We ran PBEsol on the Cd2 S1 Se2 Zn1 (11-20) surface [#156] (thickness t = 6.2 Å) and found that its electron affinity is 4.04 eV.
When a sheet of CdClI is calculated with PBEsol, the electron affinity is 3.51 eV.
We ran r2SCAN+D3(BJ)-ATM on the P1 Ru1 Se1 (010) surface [#14] (thickness t = 5.9 Å) and found that its electron affinity is 4.71 eV.
When the Ag1 Co1 F4 (010) surface [#65] (thickness t = 3.6 Å) is calculated with r2SCAN (remark: not the ground state), the electron affinity is 6.76 eV.